crystal & symmetry & case & lab value & functional & remark & enthalpy of formation [eV/atom] \\
\hline
TiGe₂O₆ & C2/c & - & - & r2SCAN meta-GGA & - & -2.30 \\
ZrTaC₂ & R-3m & - & - & DFT (PBEsol) & - & -0.85 \\
ordered InTe₀.₅Se₀.₂₅S₀.₂₅ & Pm & 2D sheet, number of layers: 1 & - & PET-MAD-S 1.6+D3(BJ) (machine-learned potential) & - & -0.49 \\
Fe₃Au₅ & P2/m & - & - & DFT (PBEsol) & doubtful: it includes the strain energy of another functional's geometry & 0.23 \\
HgAs₂O₆ & P-31m & - & - & WC & doubtful: it includes the strain energy of another functional's geometry & -1.05 \\
PtCuAl₃ & P3m1 & - & - & DFT (PBE) & - & -0.60 \\
Ba6GaBiO2 & P4/mmm & - & - & r2SCAN meta-GGA & - & -1.53 \\
Hf2Ni8As3P & Amm2 & - & - & DFT (PBEsol) & - & -0.63 \\
ScLa₂AlO₆ & R-3 & - & - & r2SCAN meta-GGA & doubtful: it includes the strain energy of another functional's geometry & -3.75 \\
ordered ZnTe₀.₂₅S₀.₂₅Se₀.₅ & Cm & - & - & r2SCAN meta-GGA & - & -0.78 \\
InGa3Sb4 & P-43m & - & - & DFT (PBEsol) & - & -0.09 \\
ZrSSe & P3m1 & sheet, 1 layer & - & rev-vdW-DF2 & - & -1.46 \\
ZrSnS₄ & Imma & - & - & PET-OMAD-S (machine-learned potential) & - & -0.95 \\
ZrTiSiGe & P21/m & - & - & PET-MAD-S 1.6 (machine-learned potential) & - & -0.80 \\
HfZr2In3C6 & Pm & - & - & rev-vdW-DF2 & doubtful: it includes the strain energy of another functional's geometry & 0.36 \\
In₃Al₃AsP₅ & Cm & - & - & r2SCAN meta-GGA & - & -0.53 \\
Pt₃Se₄Te₂ & P3m1 & - & - & PBE+D3(BJ) & - & -0.37 \\
BiSbTe₃ & R3m & - & - & SevenNet-l3i5+D3(BJ) (machine-learned potential) & - & -0.19 \\
3R-niobium(IV) sulfide & - & - & NbS2 (phase not stated): formation enthalpy = -356 kJ/mol (298.15 K) & DFT-LDA & doubtful: it includes the strain energy of another functional's geometry & -1.24 \\
GeSc₂SeTe₃ & Imm2 & - & - & DFT (PBE) & - & -0.88 \\
WGeSi & I4mm & - & - & PW91 & doubtful: it includes the strain energy of another functional's geometry & -0.06 \\
Sc₂VN₃ & P-3m1 & - & - & DFT-LDA & - & -2.04 \\
GeSb₂Se₂Te₂ & R3m & 2D sheet, number of layers: 1 & - & WC & doubtful: it includes the strain energy of another functional's geometry & -0.16 \\
MnV & Pm-3m & - & - & PET-OMat-S (machine-learned potential) & - & -0.31 \\
As₄P₃I₃ & Cm & - & - & PBE+D3(BJ) & - & -0.08 \\
Sc3InAlN5 & I4mm & - & - & DFT (PBE) & doubtful: it includes the strain energy of another functional's geometry & -1.23 \\
o-silicon monophosphide & - & 2D sheet, number of layers: 1 & - & DFT-LDA & doubtful: it includes the strain energy of another functional's geometry & -0.10 \\
ordered Si₀.₅Ge₀.₅O₂ & P6₃mc & - & - & DFT (PBEsol) & - & -2.22 \\
A15 Nb3Ge & Pm-3n & - & - & MACE-MPA-0 (machine-learned potential) & - & -0.31 \\
CuCrBr₄ & P2/m & - & - & r²SCAN+rVV10 & - & -0.98 \\
Al₅InAs₅P & Cm & - & - & PET-OMat-S (machine-learned potential) & - & -0.45 \\
TiNbO4 & Cmmm & - & - & DFT (PBE) & doubtful: it includes the strain energy of another functional's geometry & -2.74 \\